Calculated properties

At the PBEsol level, a neutral Ta vacancy in N$_6$Nb$_4$TaV [R3] (48-atom cell, from the pure elements) shows a defect formation enthalpy ΔH$_f$ of 2.60 eV.